## lithium tantalum oxide (Li5TaO5) (C2/m), niobium-for-tantalum substitution (NbTa), sublattice concentration 1/6
GGA-PBEsol results
length of lattice vector a: 9.683 Å
b lattice parameter: 3.997 Å
c lattice constant: 5.785 Å
mean dopant-site bond length (CN = 6): 1.985 Å
relative change in volume per atom: -0.061 %

## 2H-SiC
GLLB-SC results
calculated min. direct gap: 5.495 eV
experiment: SiC (cubic, F-43m): smallest direct gap 6.0 eV (300 K)

## HfC, (001) film, about 12 Å thick, with V for the outermost Hf
GGA-PBE results
vacuum work function: 4.4 eV

## copper cadmium scandium sulfide (CuCd2ScS4) (I-42m)
GGA-PBEsol results
cell volume per atom: 22 Å3/atom

## In4Te3 (R-3m), neutral O interstitial, 28-atom cell
r2SCAN+D4 results
N(E) within ~0.4 eV of EF: 0.390 states/eV per atom

## ordered Sn0.5Si0.5O2 (C2221)
SevenNet-0+D3(BJ) (machine-learned potential) results
bulk modulus K: 14 GPa

## NaSbO2 (C2/c), neutral antimony vacancy (VSb), 32-atom simulation cell
GGA-PBEsol results
calculated largest gap near EF: 2.010 eV
calculated ε(lowest unoccupied) − ε(highest occupied): 0.000 eV

## ordered In0.5Ga0.5Se0.5Te0.5 (Cm), 2D sheet, 1-layer
r²SCAN results
calculated min. direct gap: 1.504 eV